Calculated properties

Crystal & Symmetry & Case & Functional & Volume [Å³ per atom] \\
\hline
Hf3Zr2MnGaSb2 & Amm2 & spins alternating (001) planes & HSE03 & 21.5 \\
Co$_{2}$Ag$_{2}$Cu$_{3}$ & R3m, No. 160 & at 3 GPa & r²SCAN & 12.9 \\
PbRuO$_{3}$ & Pnma, No. 62 & at 8 GPa & GGA-PBEsol & 11.6 \\
Ga5N2PAs2 & Imm2 & - & r²SCAN & 17.1 \\
CuAgIrBr$_{6}$ & R3, No. 146 & +1.2% biaxial strain in the (0001) plane & r2SCAN+D3(BJ) & 25.4 \\
LaYNi$_{4}$Ga$_{2}$ & P-6m2, No. 187 & - & HSE06 & 17.2 \\
CsBaHgBi & F-43m, No. 216 & - & TM & 39.8 \\
MgAg$_{2}$SiTe$_{4}$ & I-42m, No. 121 & -1.5% uniaxial strain along [110] & N12 & 30.5 \\
SrCaNI & P-3m1 & - & GGA-PBEsol & 24.1 \\
Zn4CdS4Te & I4/m & - & r²SCAN & 18.7 \\
TiPtPb & F-43m, No. 216 & - & AM05 & 20.6 \\
Mn$_{2}$Rh$_{3}$Ge & P-3m1, No. 164 & at 3 GPa & rVV10 & 14.1 \\
ZrSn$_{2}$S$_{4}$Se$_{2}$ & C2/m, No. 12 & +3% biaxial strain in the (001) plane & optB88-vdW & 25.4 \\
Sc$_{3}$As$_{2}$Se & P6$_{3}$/mmc, No. 194 & -1.5% uniaxial strain along [0001] & PET-OMat-S (machine-learned potential) & 20.7 \\
Sr$_{2}$NiCu & P6$_{3}$/mmc, No. 194 & - & vdW-DF2 & 31.7 \\
SnGe$_{2}$SiTe$_{8}$ & P-4, No. 81 & - & MACE-MPA-0 (machine-learned potential) & 36.2 \\
Pb$_{3}$CdSe$_{4}$ & I4/mmm, No. 139 & I4mm order & PET-OMat-S (machine-learned potential) & 28.6 \\
Cu$_{5}$SnSi & P4/mmm, No. 123 & -2% uniaxial strain along [110] & r²SCAN & 13.8 \\
Ta$_{2}$MnIn & P4/mmm, No. 123 & - & GGA-PBEsol & 16.6 \\
ZnTi2Te4 & C2/m & - & HSE06 & 24.6 \\
Cs2AgSbF6 & Fm-3m & - & GGA-PBEsol & 19.5 \\
orthorhombic strontium molybdate(IV) & - & -1.6% biaxial strain in the (001) plane & HSE03 & 12.2 \\
Y$_{2}$Ir$_{6}$Al & C2/m, No. 12 & - & SG4 & 17.1 \\
B20 CrGe & P213 & at 6 GPa & PET-OMat-S (machine-learned potential) & 13.1 \\